Os grown pseudomorphically on Pt(111), 1 ML coverage by r²SCAN+rVV10 (remark: the slab's magnetism may be an artefact) -> WF 5.71 eV, shortest adlayer–Pt(substrate) interatomic distance, first adlayer 2.65 Å, net atomic charge from Bader analysis, per first-layer atom 0.10 e, absolute value of the Hirshfeld-projected spin moment per atom, top layer 0.00 μB, d-band center (εd) of the topmost layer relative to EF -1.67 eV
NiSi in #62, freestanding 1.84-nm-thick (010)-oriented thin film, slab of 11 atomic layers, ordered N adlayer (3.5 atoms/nm²) on the top surface by RPBE on rescaled r²SCAN geometries (remark: this method missed its lab check on elements' work functions) -> average work function of the top and bottom surfaces 4.58 eV
pseudomorphic Os on W(110), 2 monolayers by r²SCAN+rVV10 -> WF 5.21 eV, shortest adlayer–W(substrate) interatomic distance, first adlayer 2.68 Å, net atomic charge from Bader analysis, per first-layer atom -0.20 e, absolute value of the Hirshfeld-projected spin moment per atom, top layer 0.00 μB, d-band center (εd) of the topmost layer relative to EF -1.69 eV
NH₂ adsorbed on Hf/N-terminated HfN(100), lateral cell area: 1.03 nm² by rev-vdW-DF2 (remark: the surface itself rearranges; the program warned about an electronic state) -> work function of the adsorbate-covered surface at 12.7 per nm² 2.50 eV, mean atoms-in-molecules (Bader) net charge per adsorbate at 12.7 per square nanometre -0.59 e, work function of the adsorbate-covered surface at 13.6 per nm² 2.76 eV, mean atoms-in-molecules (Bader) net charge per adsorbate at 13.6 per square nanometre -0.58 e, work function of the adsorbate-covered surface at 14.6 per nm² 2.67 eV, mean atoms-in-molecules (Bader) net charge per adsorbate at 14.6 per square nanometre -0.57 e
an adlayer of SiCl on Si-terminated tetragonal WSi2(112), 1.24 nm² cell by rev-vdW-DF2 -> work function of the adsorbate-covered surface at 0.8 per nm² 4.72 eV, mean atoms-in-molecules (Bader) net charge per adsorbate at 0.8 per square nanometre -0.08 e, work function of the adsorbate-covered surface at 3.2 per nm² 5.25 eV, mean atoms-in-molecules (Bader) net charge per adsorbate at 3.2 per square nanometre -0.05 e, work function of the adsorbate-covered surface at 8.0 per nm² 5.68 eV, mean atoms-in-molecules (Bader) net charge per adsorbate at 8.0 per square nanometre -0.02 e
NH₃/Rh(211), lateral cell area: 1.07 nm² by rev-vdW-DF2 (remark: at best metastable in rev-vdW-DF2) -> work function of the adsorbate-covered surface at 8.4 per nm² 2.30 eV, mean atoms-in-molecules (Bader) net charge per adsorbate at 8.4 per square nanometre -0.01 e, work function of the adsorbate-covered surface at 9.4 per nm² 2.37 eV, mean atoms-in-molecules (Bader) net charge per adsorbate at 9.4 per square nanometre -0.02 e
adlayer of atomic Ir on Si-terminated IrSi(011) (axes b < a < c), lateral cell area: 1.57 nm² by rev-vdW-DF2 (remark: the surface itself rearranges; lies above a mixture of thinner and denser layers in rev-vdW-DF2) -> work function of the adsorbate-covered surface at 2.5 per nm² 4.95 eV, mean atoms-in-molecules (Bader) net charge per adsorbate at 2.5 per square nanometre -0.73 e, work function of the adsorbate-covered surface at 5.1 per nm² 5.13 eV, mean atoms-in-molecules (Bader) net charge per adsorbate at 5.1 per square nanometre -0.54 e, work function of the adsorbate-covered surface at 7.6 per nm² 5.32 eV, mean atoms-in-molecules (Bader) net charge per adsorbate at 7.6 per square nanometre -0.43 e
RhSi in #198, suspended 1.16 nm diameter [110]-oriented nanowire, modeled as a periodic Rh₂₇Si₂₇ cell of 54 atoms by PBEsol on rescaled r²SCAN geometries (remark: this method missed its lab check on elements' work functions) -> work function Φ 4.78 eV
Rh grown pseudomorphically on W(110), 2 ML thick by r²SCAN+rVV10 -> WF 5.05 eV, shortest adlayer–W(substrate) interatomic distance, first adlayer 2.63 Å, net atomic charge from Bader analysis, per first-layer atom -0.29 e, absolute value of the Hirshfeld-projected spin moment per atom, top layer 1.18 μB, d-band center (εd) of the topmost layer relative to EF -1.73 eV
initially unpassivated NiAl(110) with bromine adsorbed to an areal density of 1.1 atoms/nm², A = 0.92 nm² per surface cell by r²SCAN+rVV10 (remark: this method missed its lab check on level shifts) -> WF 4.75 eV, Φ(modified) − Φ(unmodified) -0.13 eV
WC in #187, freestanding 2.41-nm-thick (0001)-oriented thin film, 17 atomic layers, symmetric W termination by DFT-r2SCAN (remark: this method missed its lab check on elements' work functions) -> work function Φ 5.13 eV
one Rh atom on suspended single-layer 1H-TaS₂ with one O substituting for S on the upper side, relaxed adsorption geometry, approach from above, periodic sheet of 48 atoms by rev-vdW-DF2 -> adatom-side work function 5.79 eV
Pt in #225, suspended 0.86 nm diameter [100]-oriented nanowire, periodic cell containing 15 atoms by DFT-PBEsol (remark: this method missed its lab check on elements' work functions) -> work function Φ 5.38 eV
C₂H₅* on Al-terminated γ-TiAl(110), lateral cell area: 1.37 nm² by rev-vdW-DF2 (remark: the surface itself rearranges) -> work function of the adsorbate-covered surface at 6.6 per nm² 4.17 eV, mean atoms-in-molecules (Bader) net charge per adsorbate at 6.6 per square nanometre -0.75 e
(101̄1) face of ruthenium bearing a layer of surface-bound Me-amd, 1.59 nm² cell, Me-amd: N,N'-dimethylacetamidinate by rev-vdW-DF2 (remark: a forced packing, past saturation) -> work function of the adsorbate-covered surface at 4.4 per nm² 2.52 eV, mean atoms-in-molecules (Bader) net charge per adsorbate at 4.4 per square nanometre -0.49 e
an adlayer of atomic H on Ru/Si-terminated CsCl-type RuSi(110), 0.97 nm² cell by rev-vdW-DF2 -> work function of the adsorbate-covered surface at 1.0 per nm² 5.17 eV, mean atoms-in-molecules (Bader) net charge per adsorbate at 1.0 per square nanometre -0.15 e, work function of the adsorbate-covered surface at 4.1 per nm² 5.22 eV, mean atoms-in-molecules (Bader) net charge per adsorbate at 4.1 per square nanometre -0.14 e, work function of the adsorbate-covered surface at 6.2 per nm² 5.40 eV, mean atoms-in-molecules (Bader) net charge per adsorbate at 6.2 per square nanometre -0.14 e